Task: estimate the DFT-r2SCAN result for a random alloy of Mn0.75Zn0.25Se (space group F-43m, #216).
Answer: mean atomic volume 24.4 Å3/atom

Q: What does r²SCAN with HSE06 band edges give for an Al substitutional on Zn in kesterite Ag2GeS4Zn (space group I-4, #82) (optimal growth conditions for forming the defect) (remark: further charges may be stable)?
A: The energy of formation for net charge +1 with the electron chemical potential at the VBM is -0.89 eV and the energy of formation for net charge -1 with the electron chemical potential at the VBM is 3.40 eV.

Q: What does DFT-r2SCAN give for a neutral vacancy on the Si sublattice in Ir4Si5 (space group P21/m, #11) (2e (0.49, 0.25, 0.92), Si-rich environment)?
A: The formation energy is 1.93 eV.

Q: What does r²SCAN+rVV10 give for the (10-11) surface of SrMg2Bi2 (space group P-3m1) (ending in Mg over Bi, from the bulk band edges)?
A: The ionization potential (IP) is 3.81 eV.

Q: What does DFT-r2SCAN give for the (20-1) surface of FeRh2Se4 (space group C2/m) (ending in Se over Rh, Se and Fe)?
A: The isotropic surface stress f (tensile positive) is 0.7 N/m.

Task: estimate the DFT-r2SCAN result for an AlCo2ScZr(011) slab (space group Imm2, #44) (ScCo termination above Al).
Answer: electron work function 3.34 eV

Q: What does DD-RSH-CAM give for a Si substitutional on Al in spinel zinc thioaluminate?
A: The donor level (+/0) above E_v is 2.89 eV, the donor ionization energy (+/0) is 0.96 eV, the acceptor ionization energy (0/-) is 3.16 eV and the acceptor level (0/-) below E_c is 0.70 eV.

Task: estimate the r²SCAN+rVV10 with HSE06 band edges result for a Pb substitutional on Bi in tetradymite Bi2STe2.
Answer: acceptor ionization energy (0/-) 0.00 eV and acceptor level (0/-) below E_c 0.78 eV

Q: What does DFT-HSE06 give for a random alloy of SnTe0.111S1.889 (space group P-3m1, #164)?
A: The calculated E_g (with SOC) is 1.64 eV.

Q: What does r²SCAN with HSE06 band edges give for an O substitutional on S in Bi4Cu4S9 (space group Pnma, #62) (Wyckoff 4c, x = 0.03, y = 0.25, z = 0.88, in the chemical potential limit that most favors the defect)?
A: The energy of formation for net charge 0 with the electron chemical potential at the VBM is 0.50 eV, the energy of formation for net charge -1 with the electron chemical potential at the VBM is 2.07 eV and the energy of formation for net charge -2 with the electron chemical potential at the VBM is 3.30 eV.

Q: What does r²SCAN+rVV10 give for a Ga2S2Se(110) slab (space group I41md, #109) (Ga termination above a half-occupied layer of S and Se)?
A: The outward relaxation of surface Ga atoms relative to the slab center is -0.56 Å.

Q: What does DFT-HSE06 give for Ga vacancy in Ca2BiGaO6 (space group P21/c)?
A: The transition level (3+/+) above E_v is 1.18 eV, the transition level (3+/+) below E_c is 1.56 eV, the transition level (+/3-) above E_v is 1.77 eV and the transition level (+/3-) below E_c is 0.98 eV.

Q: What does DFT-r2SCAN give for a BCo4La(10-10) slab (space group P6/mmm, #191) (CoB termination above 4 Co)?
A: The electron work function is 5.01 eV.

Task: estimate the r²SCAN with HSE06 band edges result for a Mg substitutional on Sc in AgCaS3Sc (space group P21/m, #11) (optimal growth conditions for forming the defect) (remark: further charges may be stable).
Answer: energy of formation for net charge -1 with the electron chemical potential at the VBM 0.48 eV

Q: What does DFT-r2SCAN give for a SiSn3Zr5(10-11) slab (space group P63/mcm, #193) (Zr2Si termination above Sn and, on the other side, Sn termination above Zr)?
A: The average surface energy is 1.74 J/m2 and the half the trace of the mean surface stress tensor (tensile positive) is 1.4 N/m.

Task: estimate the DFT-r2SCAN result for a C2NbTa(10-11) slab (space group R-3m, #166) (Nb termination above C and, on the other side, C termination above Ta).
Answer: average surface energy 2.92 J/m2 and half the trace of the mean surface stress tensor (tensile positive) 0.2 N/m

Q: What does r²SCAN with HSE06 band edges give for a N substitutional on S in AgLa3S7Si (space group P63, #173) (Wyckoff 6c, x = 0.12, y = 0.59, z = 0.77, in the chemical potential limit that most favors the defect)?
A: The energy of formation for net charge +1 with the electron chemical potential at the VBM is 2.06 eV and the energy of formation for net charge -1 with the electron chemical potential at the VBM is 3.69 eV.

Q: What does r²SCAN with HSE06 band edges give for a N substitutional on O in aragonite calcium carbonate (Wyckoff position 8d at (0.09, 0.03, 0.82), chemical potential limit that minimizes the defect formation energy) (remark: further charges may be stable)?
A: The energy of formation for net charge 0 with the electron chemical potential at the VBM is 2.70 eV and the energy of formation for net charge -1 with the electron chemical potential at the VBM is 5.46 eV.

Q: What does DFT-r2SCAN give for the (110) surface plane of ZrGeO4 (zirconium germanate) (space group I41/amd, #141) (2 O termination above ZrGe)?
A: The surface energy is 1.28 J/m2.

Q: What does PBE0 give for a Sr substitutional on La neighboring a Zr substitutional on La in hexagonal lanthana (remark: the host may rearrange around Sr_La–Zr_La(+1))?
A: The binding energy E_b for (Sr_La-Zr_La)⁺ from Sr_La⁰ + Zr_La⁺ (> 0 is attractive) is 0.48 eV.

Q: What does r²SCAN with HSE06 band edges give for the Li interstitial in moganite (silicon dioxide) (optimal growth conditions for forming the defect) (remark: further charges may be stable)?
A: The energy of formation for net charge +1 with the electron chemical potential at the VBM is -4.35 eV and the energy of formation for net charge 0 with the electron chemical potential at the VBM is 1.96 eV.

Task: estimate the DFT-r2SCAN result for an Au2GaMg(10-12) slab (space group P63/mmc, #194) (MgAu termination above 2 Ga and, on the other side, 2 Au termination above MgAu).
Answer: average surface energy 0.97 J/m2 and half the trace of the mean surface stress tensor (tensile positive) 1.0 N/m

Task: estimate the r²SCAN+rVV10 with HSE06 band edges result for the H interstitial in Rb2ScTe4Y (space group P2/m, #10) (optimal growth conditions for forming the defect) (remark: further charges may be stable).
Answer: formation energy (E_F = E_g/2) 1.88 eV

Task: estimate the r²SCAN with HSE06 band edges result for a native Si interstitial in Ga4O8Si (space group C2/m, #12).
Answer: unpaired electron count at charge +4 0.00, unpaired electron count at charge +2 0.00, unpaired electron count at charge +1 1, unpaired electron count at charge 0 0.00 and unpaired electron count at charge -1 1